Simulation summary

At the PBEsol+SOC level, UPO4Cl (space group Cmcm) (remark: doubtful: differences from other cells or methods may come from unequal k-meshes, smearings or other settings) shows a largest spin moment on one atom of 1.616 μB and a largest orbital moment on one atom, in size of 2.947 μB. According to GGA-PBEsol, Co3Ge4 (space group No. 12) has a formation energy of -0.22 eV per atom. At the vdW-DF level, the (10-10) facet of Hf6Sb2As (space group No. 189) (19.4 Å thick film) (remark: doubtful: it includes the strain energy of another functional's geometry) shows a surface energy of 1.20 J/m². According to GGA-PBEsol, the (10-10) facet of Mn2Co3Ge (space group No. 164) (10.4 Å thick film) has a density of states within about 0.2 eV of the Fermi level of 0.768 states/eV per atom, a spin polarisation near the Fermi level of 42.00 % and a largest spin moment on one atom of 3.558 μB.